crystal, space group, case, method, result
Ir-Hg compound Ir₂Hg₅, No. 12, -, r²SCAN+SOC, DOS within ~0.2 eV of E_F 0.549 states/eV per atom
Cu-Ag compound CuAg, No. 59, fixed AuAg cell, r²SCAN+SOC, DOS within ~0.2 eV of E_F 0.284 states/eV per atom; mean Fermi speed 10.91 10⁵ m/s